At the rSCAN level, Be4TeS3 (#215) shows a mixing energy relative to BeTe and BeS in the F-43m structure of 91.79 meV per atom.
At the PBEsol level, Zn2SeTe (P-4m2) (+3% uniaxial strain along [001]) (remark: without LO-TO splitting) shows a maximum zone-center phonon frequency (no LO-TO splitting) of 195 cm-1.